Simulation summary

1. C$_{5}$H$_{8}$NO$_{8}$PSr$_{2}$ (P$\bar{1}$, No. 2): HSE06 calculated band gap 5.86 eV
2. La$_{11}$V$_{4}$O$_{26}$ (P$\bar{1}$, No. 2): r2SCAN+U mean Bader basin volume (La) 19.1 Å³, mean Bader basin volume (V) 8.0 Å³, mean Bader basin volume (O) 16.0 Å³
3. ScZrPdCu (F$\bar{4}$3m, No. 216): r2SCAN interband ε2 (3 eV) 7.4, interband ε2 (5 eV) 9.2
4. HfMnCo$_{2}$ (Fm$\bar{3}$m, No. 225): r2SCAN sizes of spin moments (with spin-orbit coupling, Hf) 0.31 μB, sizes of spin moments (with spin-orbit coupling, Mn) 3.49 μB, sizes of spin moments (with spin-orbit coupling, Co) 1.28 μB, net spin moment (with spin-orbit coupling) 5.15 μB per formula unit
5. Sr$_{4}$GeP$_{4}$ (P$\bar{4}$3n, No. 218): r2SCAN+rVV10 electron density of states mass 2.1 m_e, effective density of conduction states at 300 K 7.4e+19 per cm³, distance to the next conduction band 0.00 eV, hole mass 1.2 m_e, hole density of states mass 2.4 m_e, effective density of valence states at 300 K 9.3e+19 per cm³
6. ScHfFeRu (P4mm): r2SCAN resistivity times mean free path along worst axis 91.3 ×10⁻¹⁶ Ω m²
7. BaMg2MnH8 (P-3m1): r2SCAN field gradient Vzz (Ba) -1.56 ×10²¹ V/m², field gradient's asymmetry (Ba) 0.00, quadrupole coupling size (Ba) 8.91 MHz, highest NQR line (Ba) 4.46 MHz, field gradient Vzz (Mg) -0.60 ×10²¹ V/m², field gradient's asymmetry (Mg) 0.00
8. C$_{3}$H$_{4}$KN$_{3}$OS$_{3}$ (P$\bar{1}$, No. 2): r2SCAN+rVV10 hole mass (at 2° from the normal to the bc plane) 3.5 m_e, hole mass (at 2° from c) 5.2 m_e
9. Ac$_{2}$ZnFeO$_{6}$ (C2/m, No. 12): HSE06 calculated gap of one spin 3.60 eV
10. Co3Ni2Pd (C2/m): r2SCAN resistivity times mean free path along worst axis 11.1 ×10⁻¹⁶ Ω m², spin polarisation of current 70 %
11. CuCrZrSe4 (Imma): r2SCAN energy of formation -1.02 eV per atom
12. Y$_{3}$Cu$_{2}$Zn$_{9}$ (Immm, No. 71): r2SCAN nearest neighbours (Zn–Zn) 2.49 Å, nearest neighbours (Cu–Zn) 2.53 Å, nearest neighbours (Y–Zn) 2.98 Å
13. Y3Ir8Zn (R3m): r2SCAN width of hyperbolic range 0.00 eV, mean interband ε2 from 800 to 2500 nm 59
14. Sr$_{3}$PtO$_{6}$ (R$\bar{3}$, No. 148): r2SCAN electrons per atom (filled shells, Pt 5d) 7.0, band centre from the Fermi level (filled shells, Pt 5d) -5.17 eV, electrons per atom (filled shells, O 2p) 5.1, band centre from the Fermi level (filled shells, O 2p) -2.26 eV
15. Np(IO3)4 (P42/n): r2SCAN+rVV10 mean Bader basin volume (Np) 15.5 Å³, mean Bader basin volume (I) 16.5 Å³, mean Bader basin volume (O) 14.3 Å³
16. BiInO$_{3}$ (R$\bar{3}$, No. 148): r2SCAN electron density of states mass 0.51 m_e, effective density of conduction states at 300 K 9.2e+18 per cm³, distance to the next conduction band 3.03 eV, hole mass 4.1 m_e, hole density of states mass 6.9 m_e, effective density of valence states at 300 K 4.5e+20 per cm³
17. YbPdIn2 (Cmcm): r2SCAN width of hyperbolic range 0.00 eV, mean interband ε2 from 800 to 2500 nm 40
18. In$_{7}$Ga$_{3}$Sn$_{2}$ (P2/m, No. 10): r2SCAN colour CIELAB (L*) 91, colour CIELAB (a*) 0.00, colour CIELAB (b*) -1, colour CIELAB (C*) 1
19. La$_{2}$MgCoZn (P4/mmm, No. 123): r2SCAN energy of formation -0.05 eV per atom
20. LaAs$_{2}$P (Pm, No. 6): r2SCAN states at the Fermi level per eV per atom of its element (La 5d) 0.005, states at the Fermi level per eV per atom of its element (La 4f) 0.003, states at the Fermi level per eV per atom of its element (As 4s) 0.003, states at the Fermi level per eV per atom of its element (As 4p) 0.013, states at the Fermi level per eV per atom of its element (P 3p) 0.014
21. ZrNiRhGa (I-4m2): r2SCAN mean Bader basin volume (Zr) 12.6 Å³, mean Bader basin volume (Ni) 13.9 Å³, mean Bader basin volume (Rh) 18.7 Å³, mean Bader basin volume (Ga) 14.1 Å³
22. C$_{26}$H$_{30}$N$_{4}$O$_{9}$ (C2, No. 5): r2SCAN+rVV10 energy of formation -0.20 eV per atom
23. Zr2AlC (R-3m): r2SCAN field gradient Vzz (Zr) 4.53 ×10²¹ V/m², field gradient's asymmetry (Zr) 0.00, quadrupole coupling size (Zr) 19.3 MHz, highest NQR line (Zr) 5.78 MHz, field gradient Vzz (Al) -5.64 ×10²¹ V/m², field gradient's asymmetry (Al) 0.00
24. Zr$_{3}$TiFe$_{8}$ (R3m, No. 160): r2SCAN bulk modulus 138 GPa